In the lab, Li2O (antifluorite (C1), Fm-3m) shows a refractive index of 1.644 (at 589 nm). HSE06+BSE gives anticotunnite Li2O a binding energy E_bind of the lowest momentum-direct exciton of 0.924 eV, a lowest dipole-allowed exciton energy of 6.617 eV and an index of refraction at 589 nm (excitons included) of 1.795.
HSE06+BSE gives Cs2KInCl6 in R-3, No. 148 a binding energy E_bind of the lowest momentum-direct exciton of 1.663 eV, a lowest dipole-allowed exciton energy of 3.874 eV and an index of refraction at 589 nm (excitons included) of 1.762.